DFT results

the Ge₄As₂Te₇(0001) (R-3m)/InPS₄(100) (I-4) heterojunction was studied in r2SCAN+rVV10 with HSE06 band edges, where its valence offset (film less substrate) equals 2.85 eV and its conduction offset (film less substrate) equals -0.50 eV.
Within r2SCAN+rVV10 with HSE06 band edges, R-3c LaAlO3(10-14) on R3c BiAlO3(11-20) (remark: this method missed its lab check) is found to have a valence offset (film less substrate) of -0.28 eV and a conduction offset (film less substrate) of 1.46 eV.
Within r2SCAN+rVV10 with HSE06 band edges, Pbca ZnAs(100) on Aea2 Si2CN4(100) is found to have a valence offset (film less substrate) of 2.43 eV and a conduction offset (film less substrate) of -2.43 eV.
the BaNb₂O₆(001) (C222₁)/CaUO₄(01-12) (R-3m) heterojunction was studied in r2SCAN+rVV10 with HSE06 band edges, where its valence offset (film less substrate) equals 0.44 eV and its conduction offset (film less substrate) equals 1.21 eV.
the AlInP₂(001) (P-4m2) [zincblende (100)]/MgGeP₂(001) (I-42d) heterojunction, lattice match 2 was studied in r2SCAN+rVV10 (remark: not checked against measurements), where its valence offset (film less substrate) equals 0.02 eV and its conduction offset (film less substrate) equals 0.14 eV.
the ZnGeAs₂(101) (I-42d)/AgInS₂(101) (I-42d) heterojunction, lattice match 2 was studied in r2SCAN+rVV10 (remark: this method missed its lab check), where its valence offset (film less substrate) equals 0.35 eV and its conduction offset (film less substrate) equals 0.16 eV.
the CoAl₂O₄(111) (Fd-3m)/GeO₂(10-10) (P3₁21) heterojunction was studied in r2SCAN+rVV10 with HSE06 band edges, where its valence offset (film less substrate) equals 2.26 eV and its conduction offset (film less substrate) equals 1.92 eV.
the BiPO₄(10-10) (P3₁21)/BPO₄(100) (I-4) heterojunction was studied in r2SCAN+rVV10 with HSE06 band edges, where its valence offset (film less substrate) equals 1.86 eV and its conduction offset (film less substrate) equals -2.87 eV.
Within r2SCAN+rVV10 with HSE06 band edges, the Zr₂N₂S(0001) (P6₃/mmc)/6H SiC(0001)B heterojunction is found to have a valence offset (film less substrate) of -0.72 eV and a conduction offset (film less substrate) of -2.20 eV.
the BaTiO₃(100) (Amm2)/CuAlO₂(10-10) (P6₃/mmc) heterojunction was studied in r2SCAN+rVV10 with HSE06 band edges, where its valence offset (film less substrate) equals -1.69 eV and its conduction offset (film less substrate) equals -1.67 eV.
the AlAs(100) (F-43m)/C(100) (Fd-3m) heterojunction was studied in r2SCAN+rVV10 with HSE06 band edges, where its valence offset (film less substrate) equals 0.19 eV and its conduction offset (film less substrate) equals -3.14 eV.
Within r2SCAN+rVV10 with HSE06 band edges, the BaTiO₃(11-20) (R3m)/La₂Si₂O₇(011) (P2₁/c) heterojunction is found to have a valence offset (film less substrate) of -0.24 eV and a conduction offset (film less substrate) of -3.53 eV.
Within r2SCAN+rVV10 with HSE06 band edges, the MgAl₂O₄(100) (Fd-3m)/LiOH(001) (P4/nmm) heterojunction (remark: this method missed its lab check) is found to have a valence offset (film less substrate) of 0.09 eV and a conduction offset (film less substrate) of 1.17 eV.
Within r2SCAN+rVV10 with HSE06 band edges, the CuPN₂(101) (I-42d)/InGaSb₂(001) (P-4m2) [zincblende (100)] heterojunction (remark: this method missed its lab check) is found to have a valence offset (film less substrate) of -1.25 eV and a conduction offset (film less substrate) of 1.95 eV.
the BaTe₂(101) (I4/mcm)/BaWO₄(001) (I4₁/a) heterojunction was studied in r2SCAN+rVV10 with HSE06 band edges, where its valence offset (film less substrate) equals 3.95 eV and its conduction offset (film less substrate) equals -1.21 eV.
Within r2SCAN+rVV10 with HSE06 band edges, the BP(110) (F-43m)/SnS(100) (Pnma) heterojunction (remark: this method missed its lab check) is found to have a valence offset (film less substrate) of 0.01 eV.
the AlInAs₂(001) (P-4m2) [zincblende (100)]/ZnSnAs₂(100) (I-42d) heterojunction, lattice match 3 was studied in r2SCAN+rVV10 (remark: not checked against measurements), where its valence offset (film less substrate) equals -0.33 eV and its conduction offset (film less substrate) equals 0.53 eV.
the MgGeAs₂(001) (I-42d)/AlInAs₂(001) (P-4m2) [zincblende (100)] heterojunction was studied in r2SCAN+rVV10 with dielectric-dependent hybrid r2SCAN band edges (remark: not checked against measurements), where its valence offset (film less substrate) equals 0.00 eV and its conduction offset (film less substrate) equals 0.09 eV.
Within r2SCAN+rVV10 with HSE06 band edges, the AgLaOS(001) (P4/nmm)/Pb₂ZrTiO₆(110) (I4mm) [perovskite (100)] heterojunction is found to have a valence offset (film less substrate) of 0.60 eV and a conduction offset (film less substrate) of -0.12 eV.
the HfO₂(101) (P4₂/nmc)/BiPO₄(10-10) (P3₁21) heterojunction was studied in r2SCAN+rVV10 with HSE06 band edges, where its valence offset (film less substrate) equals -0.29 eV and its conduction offset (film less substrate) equals 1.11 eV.
Amm2 BaTiO3(100) on Fm-3m MgSe(100) was studied in r2SCAN+rVV10 with HSE06 band edges, where its valence offset (film less substrate) equals -1.79 eV and its conduction offset (film less substrate) equals -0.81 eV.
Fm-3m PbS(100) on F-43m GaAs(110) was studied in r2SCAN+rVV10 with HSE06 band edges (remark: this method missed its lab check), where its valence offset (film less substrate) equals 0.03 eV and its conduction offset (film less substrate) equals -0.97 eV.
the InP(100) (F-43m)/MgSiAs₂(001) (I-42d) heterojunction, lattice match 2 was studied in r2SCAN+rVV10 with dielectric-dependent hybrid r2SCAN band edges (remark: not checked against measurements), where its valence offset (film less substrate) equals -0.03 eV.
Within r2SCAN+rVV10 with HSE06 band edges, the Pr₂O₃(0001) (P-3m1)/Bi₂Te₃(0001) (R-3m) heterojunction (remark: 4f levels left out) is found to have a valence offset (film less substrate) of -1.59 eV and a conduction offset (film less substrate) of 3.52 eV.